DFT results

Al4Au4Sr3 [Immm], (510) facet
functional: r²SCAN
work function Φ: 3.23 eV

Cu3As (copper(I) arsenide) [Pm-3m], (110) facet
functional: r²SCAN
work function Φ: 4.79 eV

Ir2Nd5 [C2/c], (111) facet
functional: r²SCAN
work function Φ: 2.66 eV

Pb3La7O2 [Cmmm], (010) facet
functional: r²SCAN
work function Φ: 2.78 eV

GaTi3N [Cmcm], (011) facet
functional: r²SCAN
work function Φ: 3.82 eV

InY2Ge2 [Cmmm], (130) facet
functional: r²SCAN
work function Φ: 3.95 eV

Pm2LaSi4 [Immm], (110) facet
functional: r²SCAN
work function Φ: 3.39 eV

Ta2MoIr [P42/mmc], (211) surface
functional: r²SCAN
work function Φ: 4.27 eV

HfNi3 [Pmmn], (021) surface, no spin
functional: r2SCAN+rVV10
work function Φ: 4.40 eV

CaPt4Ga2 [I4/mmm], (312) surface
functional: r²SCAN
work function Φ: 4.01 eV

AlNi2 [P-3m1], (01-12) facet, non-spin-polarized
functional: r²SCAN
work function Φ: 4.83 eV

CoHf2Si2 [C2/m], (20-1) facet
functional: r²SCAN
work function Φ: 3.52 eV

NiLa2 [Pnma], (210) facet, non-spin-polarized
functional: r²SCAN
work function Φ: 2.88 eV

Pd5Si2 [C2/c], (20-1) surface
functional: r²SCAN
work function Φ: 5.02 eV

HfTi2Al5 [I4/mmm], (116) surface
functional: r²SCAN
work function Φ: 4.24 eV

MnPt6Zn5 [Cmmm], (021) surface
functional: r²SCAN
work function Φ: 4.79 eV